Computed values

Task: estimate the rev-vdW-DF2 result for the reaction Ni(tmeda)Cl* + AlH3Cl* → NiH(tmeda)Cl* + AlH2Cl* on Al-terminated NiAl(100) (tmeda: tetramethylethylenediamine).
Answer: Al-H distance in the transition state (breaking bond) 2.24 Å, Ni-H distance in the transition state (forming bond) 2.09 Å, magnitude of the transition state's imaginary frequency (rigid slab) 415 cm-1 and zero-point correction to the forward barrier -0.05 eV

Task: estimate the rev-vdW-DF2 result for AlH(CH3)2* → Al(CH3)2* + H* on Al-precovered Al/Co-terminated CoAl(110) (14.3 Al/nm²) (surface cell area 0.91 nm²).
Answer: Al-H distance in the transition state (breaking bond) 2.67 Å, magnitude of the transition state's imaginary frequency (rigid slab) 92 cm-1, net Bader charge on the adsorbate in the transition state -0.48 e and zero-point correction to the forward barrier -0.04 eV